Calculated properties

Within TASK on r²SCAN geometries, P-substituted SiGe (F-43m, Si-site dopant fraction 6.25%, dopant concentration 1.5×10²¹ cm⁻³) (ordered alloy, periodically repeated neutral dopants, lattice constants fixed at the undoped r2SCAN values, no SOC) (remark: the same calculation in HSE06 missed its lab check; the sampled k-points may miss some valleys) is found to have a Fermi level above the valence band edge of 1.431 eV, an optical effective mass of the electrons of 0.396 m_e and a unscreened plasma energy of 2.26 eV.

loss of a C atom from CH₃NC* to the Mo(321) surface, leaving CH₃N* + C* was studied in rev-vdW-DF2, where its C-N distance in the transition state (breaking bond) equals 1.98 Å, its magnitude of the transition state's imaginary frequency (rigid slab) equals 461 cm-1, its net Bader charge on the adsorbate in the transition state equals -1.60 e and its zero-point correction to the forward barrier equals -0.06 eV.

Asᵢ in hafnia (HfO₂) (Pca2₁) was studied in r²SCAN with HSE06 band edges (remark: a lower state may be missing; not converged with the cell's size; the host's gap may be too narrow), where its transition level above valence band (+3/+1) equals 3.10 eV and its transition level below conduction band (+3/+1) equals 2.99 eV.

removal of one neutral fluorine atom from InF₂Cl⁺ in vacuum to leave InFCl⁺ was studied in ωB97M-V//ωB97X-D3(BJ) (remark: not checked against measurements), where its dissociation energy at 0 K equals 1.19 eV.